Simulation summary

rVV10 gives a neutral W vacancy (site 2 of 2) in NbS3Se3W2 (P3m1) (36-site supercell) a DOS near EF (about ±0.4 eV) of 0.494 states/eV per atom.
r²SCAN+D3(BJ)-ATM predicts that Cd2Pd9Ta (P4/mmm) has a DOS near EF (about ±0.4 eV) of 0.640 states/eV per atom.
r²SCAN+D3(BJ)+SOC predicts that a neutral Ag vacancy (next to 4 Ag, 4 Al and 4 Cu) in Ag4Al3Cu (P2/m) (32-site supercell) has a DOS near EF (about ±0.4 eV) of 0.254 states/eV per atom.
r²SCAN gives Sn replacing P (next to 3 Al and 1 Ga) in ordered Ga2.5Al1.5N3P (Cm) (1 of 4 replaced) a DOS near EF (about ±0.4 eV) of 0.039 states/eV per atom.
HSE06 gives a neutral Ge vacancy in ordered Sn0.5Ge0.25Si0.25 (P-3m1) (32-site supercell) a DOS near EF (about ±0.4 eV) of 0.235 states/eV per atom.
PBEsol predicts that Pd4W (I4/m) has a DOS near EF (about ±0.4 eV) of 0.690 states/eV per atom.
HSE06 predicts that a neutral Ag vacancy in AgPd2Y5 (Fmmm) (32-site supercell) has a DOS near EF (about ±0.4 eV) of 0.835 states/eV per atom.
SG4 gives a neutral Ni vacancy (site 5 of 6) in ordered PtNi3Ge1.5Si2.5 (Pm) (32-site supercell) a DOS near EF (about ±0.4 eV) of 0.321 states/eV per atom.